Computed values

Compound	Symmetry	Case	Method	Remark	Binding energy of interstitial H to the vacancy (positive if they attract, without zero-point energy) [eV]	Binding energy of interstitial H to the vacancy (positive if they attract, with zero-point energy from r2SCAN) [eV]
CoSi	P213	H trapped at a vacancy of Co, H next to 2 Co and 1 Si	RPBE on rescaled r2SCAN geometries	not checked against measurements	0.24	0.26